DFT results

DFT-r2SCAN run on amorphous In-Ga-Zn oxide (In:Ga:Zn = 1:1:4), Ga atom (bonded to 4 O; 3.94 Å from the defect) at interstitial H (charge -1; as a hydroxyl; nearest metals Zn at 2.5 Å, In at 2.6 Å, Zn at 2.9 Å, In at 2.9 Å and Zn at 3.4 Å) (remark: not checked against measurements; a learned potential made the glass; metals trap two of the electrons, and in HSE06 such forms are almost never as stable as charge +1; includes a lasting rearrangement of the glass; without the cell's charged background, about 0.2 eV higher per unit of positive charge; with the core hole its sign may differ) finished: ΔEB(Ga 1s, initial state) with respect to the pristine-film Ga average = 0.05 eV, initial-state gallium 1s core-electron binding energy minus that of the same atom without the defect = 0.18 eV